bare Mo(110), adsorbed product of the step Pt(MeCp)Me3 → Pt(MeCp)Me2* + Me*, coverage 0.89 per nm² by r²SCAN on r²SCAN+rVV10 geometries (remark: the product may have lower forms) → Φ_(surface+adsorbate) 3.76 eV
0.25 ML O(hcp)/Ru(0001)-(2×2), intact adsorbed RuCpEt(CO)2, adsorption density 0.99 nm⁻² by r²SCAN on r²SCAN+rVV10 geometries (remark: at best metastable, as a reacted form is lower) → Φ_(surface+adsorbate) 4.06 eV
clean Ir(111) surface, reacted SiHMe3 (split into C3H9Si (on Ir) and H (on Ir)), adsorption density 0.98 nm⁻² by r²SCAN on r²SCAN+rVV10 geometries (remark: other products may be lower) → Φ_(surface+adsorbate) 5.04 eV
pristine NiSi(010) in the Pnma setting with b as the smallest lattice parameter, adsorbed atomic O, adsorption density 0.89 nm⁻² by r²SCAN on r²SCAN+rVV10 geometries (remark: the thin slab distorts; the surface is metastable, as it has a lower form; a bond of the surface opens) → Φ_(surface+adsorbate) 4.97 eV